Simulation summary

We ran r²SCAN on MnRu2 (Cmcm) and found that its net moment is 0.00 μB per atom.
When BiInO$_{3}$ (Cmc2$_{1}$) is calculated with r²SCAN, the energy of formation is -1.51 eV per atom.
We ran r²SCAN on Cs3PrN2 (Cmcm) and found that its density is 2.54 g/cm³, its energy above competing phases is 114 meV/atom and its states at Fermi level is 0.64 per eV per atom.
When MoCoPt$_{2}$ (P2$_{1}$/m) is calculated with r²SCAN, the volume is 14.3 Å³ per atom.
We ran HSE06 on Cs$_{3}$MgInSn$_{3}$ (P2$_{1}$2$_{1}$2$_{1}$) and found that its calculated band gap is 1.27 eV.
When Ba2FeCoZn2As4 (P-4m2) (double counting: fixed, bands: r2scan, kelvin: 600) is calculated with r²SCAN+DMFT at 600 K with a fixed double counting, the magnetic ions' share of the states at the poorer edge of the gap by DMFT, taken as 0 if there is no gap or a wide band sets it is 0.00 %.
We ran PBEsol+DMFT at 600 K with a fixed double counting on A15 Nb3Ga (Pm-3n) (double counting: fixed, bands: pbesol, kelvin: 600) and found that its magnetic ions' share of the states at the poorer edge of the gap by DMFT, taken as 0 if there is no gap or a wide band sets it is 0.00 %.
When RbNaCoMnSe$_{3}$ (C2/m) is calculated with r²SCAN, the density is 3.91 g/cm³, the energy above competing phases is 62 meV/atom and the cohesive energy is 3.42 eV/atom.
We ran r²SCAN on MnZnCuCaSe4 (Pc) and found that its largest atomic moment is 4.08 μB, its magnetisation is 0.23 T, its size of the spin polarisation at Fermi level is 100 % and its lead of parallel spins over the best other order is 47 meV per magnetic atom.
When AuSn5Ge (P3m1) (no spin) is calculated with r²SCAN, the volume is 29.9 Å³ per atom.
We ran r²SCAN+rVV10 on Ti$_{3}$NbP$_{5}$ (P-62m) and found that its net moment is 0.00 μB per atom.
We ran r²SCAN on Mg$_{3}$TiO$_{5}$ (R-3m) and found that its energy of formation is -3.11 eV per atom.